Computed values

At the r²SCAN+rVV10 level, the band of the Si-O stretch of O bonded to La and Si (the higher in wavenumber of 2 such; one mode per cell) at the reacting site after the step La-O-H* + Hf(NMe2)4 → La-O-Hf(NMe2)3* + HNMe2 (earlier: LaCp3 binds at O-H and loses Cp as CpH, then H2O replaces the grafted group's Cp with OH, releasing CpH (twice)) on α-cristobalite SiO2(101) with 4.9 single silanols per nm² (1.6 nm² cell) (remark: such values missed their lab check in r2SCAN+rVV10; other bonds also changed, which the equation doesn't show; the product may have lower forms) shows a harmonic vibrational wavenumber ν̃ of 1037 cm-1 and a harmonic frequency of the deuterated isotopologue (D replacing H) of 1030 cm-1. At the rev-vdW-DF2 level, the band of the antisymmetric Mo-O stretch of O bonded to two Hf and Mo (mixed with the skeletal bend at Hf bonded to seven O; skeletal bend at Mo bonded to five O; the higher in wavenumber of 2 such; one mode per cell) at the reacting site after the step O-H* + O-MoO2Cl* → (O)2MoO2* + HCl (earlier: MoO2Cl2 binds at O-H and loses Cl as HCl) on hydroxylated m-HfO2(001) surface at a bridging OH coverage of 7.6 nm⁻² (1.1 nm² per periodic cell) (remark: such values missed their lab check in r2SCAN+rVV10; the product may have lower forms; less sure, as it couples to atoms that were held) shows a harmonic vibrational wavenumber ν̃ of 631 cm-1. At the PBEsol level, the band of the rock of NH2 bonded to Si (the lower in wavenumber of 2 such; one mode per cell) at the reacting site after the step N-H* + Hf(NMe2)4 → N-Hf(NMe2)3* + HNMe2 on amorphous Si3N4 with 4.3 NH2 and 4.3 NH per nm² (1.2 nm² cell) (remark: such values missed their lab check in r2SCAN+rVV10; one small patch, and a learned potential made the glass; the product may have lower forms) shows a harmonic vibrational wavenumber ν̃ of 818 cm-1. According to PBEsol, the band of the O-H stretch of weakly hydrogen-bonded OH bonded to two Zn (one mode per cell) at the reacting site before the step O-SiH3* + H2O → O-SiH2(OH)* + H2 (earlier: SiH3(NiPr2) binds at O-H and loses NiPr2 as HNiPr2) on amorphous InGaZnO4 with 6.9 OH per nm² (1.2 nm² cell) (remark: such values missed their lab check in r2SCAN+rVV10; one small patch, and a learned potential made the glass) has a harmonic vibrational wavenumber ν̃ of 3486 cm-1. According to rev-vdW-DF2, the band of the antisymmetric C-H stretch of CH3 bonded to In (4 modes per cell) at the reacting site after the step InMe3 → InMe2* + Me* on bare Rh(111) (1.0 nm² cell) (remark: such values missed their lab check in r2SCAN+rVV10; the product may have lower forms) has an intensity-weighted centroid of the harmonic frequencies of 3048 cm-1. According to PBEsol at r²SCAN's lattice, the complex formed by a Mg-on-Si substitution and a vanadium-on-Si substitution in 4H-carborundum (4H polytype, charge 0, Cs symmetry, local vibrational mode: the 3rd highest of 3, mostly of atoms other than the defect's Mg, in a phonon gap) (remark: its lab check passed, but had no case like this) has a harmonic frequency calculated in the 96-atom host supercell with one k-point of 652 cm-1. According to HSE06 at r²SCAN's lattice, the Si_Ga–F_i center in hexagonal gallium mononitride (charge 0, Cs symmetry, local vibrational mode: the 3rd highest of 10 found about its light atoms) (remark: further local modes may be missing; may lie within the host's longitudinal optical band) has an ω_harm of 781 cm-1. According to PBEsol, the band of the symmetric N-C stretch of CH3 bonded to N (3 modes per cell) at the reacting site after the step N-H* + Hf(NMe2)4 → N-Hf(NMe2)3* + HNMe2 on AlN(10-10) slab with a single H adsorbed on every top-layer N and a single NH2 on every top-layer Al (0.9 nm² per periodic cell) (remark: the product may have lower forms) has an intensity-weighted centroid of the harmonic frequencies of 962 cm-1.